crystal & symmetry & case & functional & remark & result \\
\hline
TiCu2Al & P4mm, No. 99 & neutral missing Ti atom (v_{Ti}) (site 2 of 3), 48-atom supercell & PBEsol & - & density of states within about 0.4 eV of the Fermi level 0.594 states/eV per atom \\
Ti6PtSn2 & P-62m & - & rev-vdW-DF2 & - & density of states within about 0.4 eV of the Fermi level 1.107 states/eV per atom \\
Pd2B & Pnnm, No. 58 & Al substituting for Pd (Al_{Pd}), 1 of 16 replaced & r²SCAN & - & density of states within about 0.4 eV of the Fermi level 0.228 states/eV per atom \\
CoNi3Cu4 & P-4m2, No. 115 & Mn substituting for Co (Mn_{Co}), 1 of 4 replaced & r²SCAN & - & density of states within about 0.4 eV of the Fermi level 0.762 states/eV per atom; spin polarisation near the Fermi level -53.78 %; net spin moment of the cell 15.18 μB; largest spin moment on one atom 3.808 μB \\
VMnGaC & P-3m1, No. 164 & - & HISS & - & density of states within about 0.4 eV of the Fermi level 0.242 states/eV per atom; spin polarisation near the Fermi level 8.19 %; largest spin moment on one atom 3.043 μB \\
SnPtS2Te2 & P3m1, No. 156 & - & rVV10 & doubtful: it relaxed to a cell whose proportions differ from the given one's by over 8% & density of states within about 0.4 eV of the Fermi level 0.422 states/eV per atom \\
CrFe4Rh & F-43m & neutral Rh vacancy, 24-atom cell & HSE06 & - & density of states within about 0.4 eV of the Fermi level 0.472 states/eV per atom; spin polarisation near the Fermi level -41.58 %; net spin moment of the cell 65.49 μB; largest spin moment on one atom 3.714 μB \\
CaZn3Ga & I4mm, No. 107 & - & LDA & - & density of states within about 0.4 eV of the Fermi level 0.400 states/eV per atom \\